| compound | space group | method | formation energy per atom [eV per atom] |
|---|---|---|---|
| LiSnN | P63mc, hexagonal | rev-vdW-DF2 | -0.28 |